DFT results

1. K₂CdGeSe₂S₂ (C2): DFT-HSE06 excess enthalpy over a mechanical mixture of I-42m K₂CdGeSe₄ and I-42m K₂CdGeS₄ 4.421 meV per atom